hexagonal Sb2Te, Lu substituting for Sb (site 1 of 3), 1 in 24
functional: MACE-MPA-0 (machine-learned potential)
remark: doubtful: it includes the strain energy of another functional's geometry
substitution energy: -1.11 eV

monoclinic MgSc6Ir5 in C2/m, Mn(Ir) center (site 1 of 3), substitution level 1/10
functional: r2SCAN meta-GGA
substitution energy: 3.18 eV